Computed values

With DFT-LDA, we obtain for IrRhCoCu in P3m1 an average DOS within approximately ±0.2 eV of the Fermi level of 1.112 states/eV per atom, a mean magnitude of the group velocity on the Fermi surface of 3.005 10⁵ m/s, a spin polarisation near the Fermi level of 15.81 % and a highest spin magnetic moment among all atomic sites of 1.580 μ_B. With TASK, we obtain for CaSnTe2 in P4/mmm an electron effective mass of 0.09 m_e. With OFR2, we obtain for ordered Sc2Se0.5S0.5Te2 in Pm a harmonic mean of the directional hole effective masses of 0.288 m_e. Calculations on YNbSe4 in C2/c (+1.5% biaxial strain in the (100) plane) with DFT (r2SCAN) yield an energy relative to the unstrained structure of 3.741 meV/atom and a ⟨σ_∥⟩ (tension positive) of 1.663 GPa. Calculations on PdAuSn2 in P-3m1 (at 2 GPa) with DFT (r2SCAN) yield a volume of 21.0 Å³/atom. With HSE06+D3(BJ), we obtain for VS2 in Pa-3 a calculated band-gap energy of 2.36 eV. With DFT (PBEsol), we obtain for ordered ZnGeP0.5As1.5 in P1 (+2% uniaxial strain along [100], other dimensions held) an energy relative to the unstrained structure of 3.091 meV/atom and a tension-positive uniaxial stress of 2.416 GPa. With PET-OMAD-S (machine-learned potential), we obtain for Cs2NbI6 in Fm-3m a polycrystalline shear modulus in the Voigt-Reuss-Hill approximation of 7.06 GPa, a VRH-averaged elastic modulus E of 17.68 GPa, a c11 of 17.96 GPa, a c12 of 8.83 GPa, a c44 of 9.46 GPa and a Poisson's ratio (Hill) of 0.252. Calculations on NbPt4Se8Te2 in P3m1 with r2SCAN+rVV10 yield an average DOS within approximately ±0.4 eV of the Fermi level of 0.310 states/eV per atom. Calculations on ZrRuCoMg in F-43m with PBEsol+DMFT yield a largest lasting magnetic moment of any d shell in the paramagnetic regime of 0.187 μ_B, a largest instantaneous d-shell magnetic moment of 1.414 μ_B and a ratio of the quasiparticle effective mass to the band mass of 1.235. Calculations on CrO3 in Pm-3m with optB86b-vdW+U (remark: not the ground state) yield an average DOS within approximately ±0.2 eV of the Fermi level of 1.175 states/eV per atom, a mean magnitude of the group velocity on the Fermi surface of 2.227 10⁵ m/s, a spin polarisation near the Fermi level of -29.57 % and a highest spin magnetic moment among all atomic sites of 0.701 μ_B. Calculations on MgZn5O6 in C222 (+0.8% biaxial strain in the (010) plane) with DFT (r2SCAN) yield a length of lattice vector a of 4.593 Å, a b of 13.50 Å, a c-axis length of 4.605 Å, a D_calc of 5.203 g/cm3, a mean nearest-neighbor separation of 1.972 Å and a minimum distance from O to its nearest neighbors of 1.962 Å.